First-principles data

Pd6Cu5Au in Cmmm
functional: r²SCAN
absorption of a small sphere in water (400 to 700 nm): 19 μm²/μm³
absorption of a small sphere in water (700 to 1350 nm): 5.2 μm²/μm³

HfNb in P21/m
functional: r²SCAN
absorption of a small sphere in water (400 to 700 nm): 17 μm²/μm³
absorption of a small sphere in water (700 to 1350 nm): 3.7 μm²/μm³

InGa2Sn in P4/mmm
functional: r²SCAN
absorption of a small sphere in water (400 to 700 nm): 3.3 μm²/μm³
absorption of a small sphere in water (700 to 1350 nm): 0.95 μm²/μm³

YbCu2Ge2 in I4/mmm
functional: r²SCAN
absorption of a small sphere in water (400 to 700 nm): 18 μm²/μm³
absorption of a small sphere in water (700 to 1350 nm): 8.8 μm²/μm³

YbMnSi in Pnma
functional: r²SCAN
absorption of a small sphere in water (400 to 700 nm): 16 μm²/μm³
absorption of a small sphere in water (700 to 1350 nm): 4.9 μm²/μm³

CaLa2GaO in P4/mmm
functional: r²SCAN
absorption of a small sphere in water (400 to 700 nm): 23 μm²/μm³
absorption of a small sphere in water (700 to 1350 nm): 5.7 μm²/μm³

Ru2TaSn in I4/mmm
functional: r²SCAN
absorption of a small sphere in water (400 to 700 nm): 4.1 μm²/μm³
absorption of a small sphere in water (700 to 1350 nm): 3.4 μm²/μm³

Hf3ZrIr12 in P4/mmm
functional: r²SCAN
absorption of a small sphere in water (400 to 700 nm): 10 μm²/μm³
absorption of a small sphere in water (700 to 1350 nm): 5.1 μm²/μm³

Hf2ZrNi4P4 in Pm
functional: r²SCAN
absorption of a small sphere in water (400 to 700 nm): 13 μm²/μm³
absorption of a small sphere in water (700 to 1350 nm): 4.0 μm²/μm³

Ta2MoCo in P4/mmm
functional: r²SCAN
absorption of a small sphere in water (400 to 700 nm): 9.3 μm²/μm³
absorption of a small sphere in water (700 to 1350 nm): 4.3 μm²/μm³

Sr3Rh4Pb13 in Pm-3n
functional: r²SCAN
absorption of a small sphere in water (400 to 700 nm): 15 μm²/μm³
absorption of a small sphere in water (700 to 1350 nm): 4.3 μm²/μm³

ZnIn3 in Pnma
functional: r²SCAN
absorption of a small sphere in water (400 to 700 nm): 4.6 μm²/μm³
absorption of a small sphere in water (700 to 1350 nm): 1.1 μm²/μm³

Sc5Al in P4/mmm
functional: r²SCAN
absorption of a small sphere in water (400 to 700 nm): 19 μm²/μm³
absorption of a small sphere in water (700 to 1350 nm): 6.5 μm²/μm³

BaCaMgIn in F-43m
functional: r²SCAN
absorption of a small sphere in water (400 to 700 nm): 28 μm²/μm³
absorption of a small sphere in water (700 to 1350 nm): 6.8 μm²/μm³

La2Pt4Sn3Ge in P-4m2
functional: r²SCAN
absorption of a small sphere in water (400 to 700 nm): 22 μm²/μm³
absorption of a small sphere in water (700 to 1350 nm): 6.7 μm²/μm³

Cu5SiSb in P4/mmm
functional: r²SCAN
absorption of a small sphere in water (400 to 700 nm): 14 μm²/μm³
absorption of a small sphere in water (700 to 1350 nm): 8.5 μm²/μm³